Calculated properties

When H₂(a) → 2 H(a) over Mo(110) predosed with Cl to 5.3 atoms/nm² (1.12 nm² surface supercell) is calculated with RPBE//rev-vdW-DF2 (remark: the reactant is unbound in this method, so this means little), the activation barrier from the adsorbed reactant is 0.09 eV.
When the dissociation of adsorbed Co(CO)₃(NO) into adsorbed Co(CO)₂(NO) and CO on the Si-terminated CoSi₂(111) surface is calculated with rev-vdW-DF2 (remark: this method missed its lab check; the saddle is mainly another motion than the bond's breaking; a reactant or product has no intact minimum), the activation barrier from the adsorbed reactant is 0.59 eV and the energy of the transition state relative to the gas-phase reactant is 0.20 eV.
We ran r2SCAN+rVV10//rev-vdW-DF2 on the elementary step W(CH₃)₃* + * → W(CH₃)₂* + CH₃* on W(110) (remark: the same calculation in rev-vdW-DF2 missed its lab check) and found that its activation barrier from the adsorbed reactant is 0.20 eV.
When decomposition of adsorbed TiH(NH) to adsorbed TiH and adsorbed NH on N/Ti-terminated TiN(100) is calculated with rev-vdW-DF2 (remark: this method missed its lab check), the activation barrier from the adsorbed reactant is 2.52 eV.
We ran optB88-vdW//rev-vdW-DF2 on the reaction Al(C2H5)(dmap)* → Al(dmap)* + C2H5* on Al/Ni-terminated NiAl(110) (dmap: 1-dimethylamino-2-propoxide) (remark: the same calculation in rev-vdW-DF2 missed its lab check) and found that its activation barrier from the adsorbed reactant is 1.05 eV.
When the reaction H2* → 2 H* on Ru(0001) precovered with 0.6 cymene per nm² (1.59 nm² cell, cymene: p-cymene) is calculated with optB88-vdW//rev-vdW-DF2 (remark: the same calculation in rev-vdW-DF2 missed its lab check on clean surfaces' barriers), the activation barrier from the adsorbed reactant is 0.03 eV, the reverse activation barrier from the separately adsorbed products is 0.63 eV and the energy of the transition state relative to the gas-phase reactant is -0.38 eV.
We ran optB88-vdW//rev-vdW-DF2 on the reaction CH2C(CH2)NH2* → CH2C(CH2)NH* + H* on Al-terminated θ-CuAl2(001) (remark: the same calculation in rev-vdW-DF2 missed its lab check) and found that its activation barrier from the adsorbed reactant is 0.99 eV.
We ran RPBE//rev-vdW-DF2 on the reaction CH2CCH* → CH2CC* + H* on Ir(211) and found that its activation barrier from the adsorbed reactant is 0.43 eV.
When the reaction Rh(cod)* → Rh(cyclo[CH2CH2CHCHCH2CHCHCH])* + H* on Rh(211) (cod: 1,5-cyclooctadiene) is calculated with rev-vdW-DF2 (remark: this method missed its lab check), the activation barrier from the adsorbed reactant is 0.53 eV.
We ran RPBE//rev-vdW-DF2 on *Mo(CO)₂ → *Mo(CO) + *CO on β-Mo₂N(001) (Mo/N-terminated) (remark: the surface itself rearranges; the saddle has no imaginary mode on a rigid slab) and found that its activation barrier from the adsorbed reactant is 1.19 eV.
We ran rev-vdW-DF2 on the reaction CH3NCH2* → CH3NCH* + H* on Si-terminated ZrSi2(021) (axes c < a < b) (remark: this method missed its lab check) and found that its activation barrier from the adsorbed reactant is 0.74 eV and its energy of the transition state relative to the gas-phase reactant is -1.05 eV.
When the reaction Ti(CH3)2Cp2* → Ti(CH3)Cp2* + CH3* on Si-terminated C54-TiSi2(111) precovered with 8.8 Si per nm² (1.82 nm² surface supercell) is calculated with optB88-vdW//rev-vdW-DF2 (remark: the same calculation in rev-vdW-DF2 missed its lab check on clean surfaces' barriers; a pose with a barely broken bond is lower; an adsorbed state may be short-lived; the search may have missed a lower arrangement of the layer), the activation barrier from the adsorbed reactant is 0.06 eV.